DFT results

[r²SCAN+rVV10] clean Si(001)-(2×1) surface with rebonded SB step edges, reaction C2H4(g) → C2H4* (addition to dangling bonds; one C atom bonds to each site) at two neighbouring rebonded atoms at a step's foot (bare Si and bare Si), 4.73 nm² cell (remark: the steps were kept buckled, though a level form with spins is lower in some methods): ZPE(adsorbed state before reaction) − ZPE(separated reactants) = 0.07 eV
[r²SCAN+rVV10] β-Si3N4 (0001) surface with NH2 and NH densities of 6.0 and 6.0 nm⁻², respectively, reaction N-TaCl4* + NH3 → N-TaCl3(NH2)* + HCl (co-reactant's ligand exchange; following N-H* + TaCl5 → N-TaCl4* + HCl; the grafted Ta is bonded to one N of the surface; one surface proton has also moved), 1.50 nm² cell: ZPE(adsorbed state before reaction) − ZPE(separated reactants) = 0.11 eV
[r²SCAN+rVV10] otherwise hydrogen-covered (0001) face of 4H-SiC with bilayer steps, reaction SiCl4(g) → SiCl3* + Cl* (dissociative adsorption; SiCl3 goes to the Si atom and Cl to the C atom) at an atom of a step's edge and a top atom bonded to it (bare C and bare Si), 2.62 nm² cell: ZPE(adsorbed state before reaction) − ZPE(separated reactants) = 0.02 eV, change in the product's energy relative to the separated reactants on including ZPE = 0.03 eV
[r²SCAN+rVV10] bare silicon (001) wafer surface, 2×1 reconstructed, reaction SnCl2(g) → SnCl2* (addition to dangling bonds; the Sn atom bridges the two sites) at neighbouring atoms of two dimers in one row (bare Ge and bare Ge), 2.36 nm² cell (remark: one of the step's bonds has already formed): ZPE(adsorbed state before reaction) − ZPE(separated reactants) = 0.05 eV
[r²SCAN+rVV10] alpha-cristobalite SiO2 (101) surface, single silanol coverage 4.9 /nm², reaction Y-O-H* + HfCl4 → Y-O-HfCl3* + HCl (next cycle's ligand exchange; following O-H* + YCp3 → O-Y(C5H5)2* + CpH and then O-Y(C5H5)2* + H2O → O-Y(C5H5)(OH)* + CpH and then O-Y(C5H5)(OH)* + H2O → O-Y(OH)2* + CpH; the grafted Y is bonded to three O and one OH of the surface), 1.63 nm² cell (remark: a surface group had already gained or lost an atom, unlike in the equation; the starting fragment isn't quite the equation's): ZPE(adsorbed state before reaction) − ZPE(separated reactants) = 0.06 eV, change in the reaction energy on including ZPE, for separated reactants going to separated products = -0.08 eV
[r²SCAN+rVV10] surface-hydroxylated m-HfO2(-111), θ(terminal OH) = 2.3 nm⁻², θ(bridging OH) = 2.3 nm⁻², etch step *Hf + *OH + HI(g) → *Hf-I + H2O(g) (HI turning OH into H2O), 1.31 nm² cell: ZPE correction to E_ads before reaction = 0.05 eV, zero-point correction to ΔE_r, non-interacting reactants to non-interacting products = 0.06 eV
[r²SCAN+rVV10] bare amorphous Al2O3, ligand transfer O* + BF3 → O-BF2* + F*, which hands F to a top Al atom (originally bonded to 3 O), 1.11 nm² cell (remark: one patch of a glass that a learned potential made): ZPE correction to E_ads before reaction = 0.04 eV, zero-point correction to ΔE_r, infinitely separated reactants to product = 0.04 eV